DFT results

Within GGA-PBEsol, the (10-10) MnCu4In surface (space group P6_3mc) (film thickness 8.4 Å) is found to have a density of states within about 0.2 eV of the Fermi energy of 0.435 states/eV per atom and a spin polarisation near the Fermi level of -10.58 %.

the (11-20) Mn2ZnC surface (space group R-3m) (film thickness 5.6 Å) was studied in GGA-PBEsol, where its work function φ equals 4.1 eV.

Within GGA-PBEsol, Sr8Ir4Co3Pt (space group R3m) is found to have an E_f of -0.2 eV atom⁻¹.

A neutral Mg-on-Ge antisite (4-fold site) in Sr2Mg4InGe3 (space group P-4m2) (30-atom cell) was studied in HSE, where its density of states within about 0.4 eV of the Fermi energy equals 0.194 states/eV per atom.

The (110) surface of HgZnTe2 (space group I-42d) (6.7 Å film) was studied in LDA, where its ionization potential equals 5.3 eV.

Within HISS, MgVO3 (space group Cmcm) is found to have a theoretical width of the largest electronic gap close to EF of 5.408 eV, a theoretical electronic gap between occupied and empty levels of 5.408 eV and a maximum atom-resolved spin moment of 0.789 Bohr magnetons.

the (110) MoMn2Al surface (space group P4/mmm) (film thickness 6.2 Å) was studied in r²SCAN (remark: doubtful), where its work function φ equals 4.5 eV.

The (110) surface of V3GaC (space group Cmcm) (5.7 Å film) was studied in HSE (remark: doubtful: it includes the strain energy of another functional's geometry), where its E_surf equals 2.9 J/m².

Within HSE, lanthanum replacing plutonium in PuH3 (space group P6_3/mmc) (1 out of 6) is found to have a density of states within about 0.4 eV of the Fermi energy of 0.006 states/eV per atom, a total magnetic moment per cell of 25 Bohr magnetons and a maximum atom-resolved spin moment of 4.197 Bohr magnetons.

Within GGA-PBEsol, wolframite-type ScTaO4 is found to have a V/N of 12 A^3/atom.

Within PET-MAD-S 1.6 (machine-learned potential), W3AgRh8 (space group P1) (far configuration) is found to have an E(pair) − E(isolated defects) of 0.091 eV.

GeSSe (space group Pmm2) was studied in HSE06+D3, where its length of lattice vector a equals 3.514 angstrom, its b-axis length equals 3.626 angstrom, its lattice parameter c equals 6.022 angstrom, its mass density equals 3.975 g/cm3, its average nearest-neighbour interatomic distance equals 2.283 angstrom and its mean layer spacing equals 6.022 angstrom. Experimentally, GeSSe (β) has a density of 3.6 g/cm³ (phase obtained by shock compression).